First-principles data

crystal; space group; case; experimental value; theory; remark; result
Sn4La3; P2_1/m, #11; -; -; DFT (LDA); -; density of states within about 0.4 eV of the Fermi level 0.533 states/eV per atom
WC-type niobium(III) nitride; -; tin at the niobium position (Sn_Nb), +0.75% equibiaxial strain parallel to (0001), Sn doping level 5.56%; -; DFT-PBEsol; doubtful; density of states within about 0.4 eV of the Fermi level 0.160 states/eV per atom
Sc4InN5; I4/m; -; -; AM05; -; mean electron effective mass 0.56 electron masses
zinc-blende tantalum(IV) carbide; -; (110) facet, 8.5-Å-thick slab; TaC (phase not stated): mean surface energy 1.29 J/m² (1373 K); SevenNet-l3i5 (machine-learned potential); -; surface energy 1.75 J/m²
niobium(IV) selenide; P6_3/mmc, #194; two-dimensional structure, 3-layer stack; -; DFT-r2SCAN; -; work function 5.08 eV
In2TeSe; R3m; sheet, 1 layer; -; PW91; -; hole mass (harmonic mean over directions) 0.224 m_e
CoFe3; Immm, #71; (010) facet, 7.9-Å-thick slab; -; DFT-r2SCAN; -; work function 4.91 eV
CdZnMg8O10; C2/m, #12; -; -; DFT-PBEsol; -; theoretical band gap 2.59 eV